DFT results

Within r²SCAN+D3(BJ), TiZrS4 (P-3m1) (-2.4% biaxial strain in the (0001) plane) is found to have a volume of 20.1 Å³ per atom.